First-principles data

We ran PBEsol+U on 3R-YCuO2 and found that its lowest ω_opt(Γ) (< 0 if imaginary) is 119.4 1/cm, its average electronic part of the relative permittivity is 4.513, its orientationally averaged refractive index in the long-wavelength limit is 2.124 and its double refraction (n_e − n_o) is -0.075.
We ran GGA-PBEsol on BaMgS2O8 in R-3 and found that its lowest ω_opt(Γ) (< 0 if imaginary) is 91.60 1/cm, its average electronic part of the relative permittivity is 2.805, its orientationally averaged refractive index in the long-wavelength limit is 1.675 and its double refraction (n_e − n_o) is -0.034.
We ran r2SCAN meta-GGA on Ge5Si3 in P-43m and found that its lowest ω_opt(Γ) (< 0 if imaginary) is 94.75 1/cm.
When VPd2Au in P4/mmm is calculated with rev-vdW-DF2, the lowest ω_opt(Γ) (< 0 if imaginary) is 73.66 1/cm.